{"formula": "trigonal WTiSiC₃(112̄0)", "sg": "P3m1", "case": "4.7 Å thick film", "xc": "r2SCAN+SOC", "remark": "doubtful: it includes the strain energy of another functional's geometry", "E_surf [J/m^2]": 2.0}
{"formula": "Sr2MgSn", "sg": "Fm-3m", "case": "(110) surface, 11.3 Å film", "xc": "rev-vdW-DF2", "remark": "doubtful: it includes the strain energy of another functional's geometry", "E_surf [J/m^2]": 0.6}
{"formula": "tetragonal Mg₄ZnIn₅(101)", "sg": "P4/mmm", "case": "9.4 Å thick film", "xc": "HSE06", "remark": "doubtful: it includes the strain energy of another functional's geometry", "E_surf [J/m^2]": 0.6}
{"formula": "orthorhombic V₂RhPt₃(110)", "sg": "Pmm2", "case": "8.7 Å thick film", "xc": "SG4", "remark": "doubtful: it includes the strain energy of another functional's geometry", "E_surf [J/m^2]": 2.4}
{"formula": "orthorhombic MgZn₂Se₂Te(100)", "sg": "Imm2", "case": "6.2 Å thick film", "xc": "r2SCAN+SOC", "remark": "doubtful: it includes the strain energy of another functional's geometry", "E_surf [J/m^2]": 0.4}
{"formula": "CsRb4I5", "sg": "R-3m", "case": "(11-20) surface, 7.8 Å film", "xc": "PBEsol", "E_surf [J/m^2]": 0.2}
{"formula": "hexagonal VNi₃(0001)", "sg": "P6₃/mmc", "case": "8.2 Å thick film", "xc": "MEAM (force field)", "E_surf [J/m^2]": 1.8}
{"formula": "Ga2SSeTe", "sg": "Cc", "case": "(010) surface, 10.3 Å film", "xc": "r2SCAN-L", "remark": "doubtful: it includes the strain energy of another functional's geometry", "E_surf [J/m^2]": 0.6}